Computed values

| compound | symmetry | case | functional | remark | result |
|---|---|---|---|---|---|
| Sc6MnGeN | F-43m, No. 216 | - | PET-OMat-S (machine-learned potential) | - | volume per atom 18.8 Å³/atom |
| Mg2Sn5S5Se2 | R3m | - | MS2 | - | density of states within about 0.4 eV of the Fermi energy 0.063 states/eV per atom |
| Al8N7As | Fmm2, No. 42 | - | r2SCAN | - | effective mass of electrons 0.31 mₑ |
| FeCu12In3 | P4/mmm, No. 123 | lattice fixed to that of FePt12In3 | PBEsol | - | total magnetic moment per atom 0.18 μB per atom |
| IrRu5 | Cmmm, No. 65 | pressure: 9 GPa | r2SCAN | - | longest center-to-vertex distance in the Ru coordination polyhedron 2.672 Å; volumetric strain -2.447 % |
| GePtO4 | I4_1md, No. 109 | - | SCAN | doubtful: it includes the strain energy of another functional's geometry | formation energy from the elements -1.31 eV atom⁻¹ |
| GdOH | R-3m, No. 166 | +3% (0001) biaxial strain, out-of-plane dimension fixed | PBEsol+SOC | - | total magnetic moment per atom 2.32 μB per atom |
| Zr2CoGe | P2_1/m, No. 11 | -0.5% (010) biaxial strain | r2SCAN | - | longest center-to-vertex distance in the Zr coordination polyhedron 3.029 Å; strain component in the direction normal to (010) 0.542 % |
| MgHg3Se2Te2 | Cmm2 | - | PBEsol | without LO-TO splitting | highest-frequency Γ mode without LO–TO splitting 281 cm-1 |
| CrGaBr2F | P4/mmm, No. 123 | NSP calculation | PBEsol | - | density of states within about 0.4 eV of the Fermi energy 1.388 states/eV per atom; total energy with respect to the ferromagnetically initialized calculation 1913 meV per Cr atom |
| BaMoV2O8 | P-3m1, No. 164 | - | HSE06 | - | maximum spin magnetic moment on a single atom 1.510 μ_B |
| In2Al4As5Bi | P3m1, No. 156 | - | SOGGA | - | volume per atom 25.8 Å³/atom |
| Ta5B6 | Cmmm | - | r2SCAN | - | formation energy from the elements -0.83 eV atom⁻¹ |
| SrCu2NiF8 | P2/m | - | PBEsol | not the ground state | volume per atom 12.7 Å³/atom |
| LiRhSe2 | P-3m1, No. 164 | - | r2SCAN+rVV10 | - | formation energy from the elements -0.86 eV atom⁻¹ |
| C16H28CuN2O2 | C2/c, No. 15 | -1.5% (100) biaxial strain | rVV10 | doubtful | hole conductivity effective mass (directional harmonic mean) 5.397 mₑ |